Calculated properties

Within Tersoff (force field), SiGe (P3m1) (+4.5% biaxial strain in the (0001) plane, other dimensions held) is found to have a total energy per atom referenced to zero strain of 53.01 meV/atom and a mean in-plane stress σ_∥ (positive = tensile) of 8.033 GPa.
Within optB86b-vdW, orthorhombic Pb₃SnS₄ (Amm2) (+1.6% biaxial strain in the (001) plane) is found to have a total energy per atom referenced to zero strain of 5.175 meV/atom and a mean in-plane stress σ_∥ (positive = tensile) of 2.034 GPa.